Simulation summary

Within r2SCAN meta-GGA, orthorhombic Hf1 Po1 Se1 (Pnma, no. 62) is found to have a formation energy of -1.11 eV atom⁻¹. TaP (I41md) was studied in r2SCAN+rVV10, where its formation energy equals -1.05 eV atom⁻¹.